Simulation summary

According to r2SCAN+rVV10, Ti3SO5 (P31m, #157) (remark: doubtful: it includes the strain energy of another functional's geometry) has a ΔE_mix vs. P-3m1 TiS2 and P-3m1 TiO2 of 16.64 meV atom⁻¹.